Computed values

| Compound | System | Functional | Remark | Transition level above valence band of 4H-SiC (0/-1) [eV] |
|---|---|---|---|---|
| Al on Si's site with added H near the interface of nitrided SiO2 on the polar faces of 4H-SiC | 0.5 Å into the 4H-SiC from interface 1, the Si face, (0001), of 4H-SiC against nitrided SiO2 | HSE06 | one site in one model; a metastable level; its depth differs with its charge; this method missed its lab check | 2.85 |